When arsenic at the selenium position (AsSe) (site 1 of 2) in Cd₃Se₂Te (space group P3m1) (1 in 18) is calculated with MACE-MPA-0+D3(BJ) (machine-learned potential), the substitution energy is 1.3 eV.

We ran PBEsol on niobium at the tantalum position (NbTa) (site 2 of 2) in TaSi₂C₃ (space group P3m1) (1 in 8) and found that its lattice constant a is 3.161 Å, its lattice constant c is 16.00 Å, its mean distance from the doped site to its 4 nearest neighbours is 2.061 Å and its change in volume per atom is -0.052 %.

We ran PBE on Li4ICl3 (space group Pm-3m) and found that its density is 2.708 g/cm³, its mean distance to the nearest neighbour is 2.715 Å, its lattice constant a is 5.429 Å, its mean distance from Cl to its 6 nearest neighbours is 2.715 Å and its mean distance from I to its 6 nearest neighbours is 2.715 Å.

When intermetallic Co₂PtAl (space group I4/mmm) is calculated with PBEsol, the density of states within about 0.2 eV of the Fermi level is 1.087 states/eV per atom, the mean Fermi velocity is 2.466 10⁵ m/s, the spin polarisation near the Fermi level is -58.01 % and the largest spin moment on one atom is 1.293 μB.

We ran MACE-MPA-0 (machine-learned potential) on intermetallic VMoPt₄(100) surface (space group C2/m) (16.8 Å film) and found that its surface energy is 2.1 J/m2.

We ran PBE on the (100) facet of calcium manganese silicide CaMnSi (space group P4/nmm) (7.9 Å film) and found that its surface energy is 1.2 J/m2.

We ran PBE+D3(BJ) on the magnesium lead iodide MgPb₃I₈ (space group P2/m) and found that its mean electron effective mass is 0.39 m_e.

When a neutral missing oxygen atom (VO) (next to 1 Mo) in tungsten molybdenum oxide WMoO₆ (space group P4mm) (32-atom cell, from the pure elements) is calculated with WC (remark: doubtful: it includes the strain energy of another functional's geometry), the formation energy is 2.8 eV.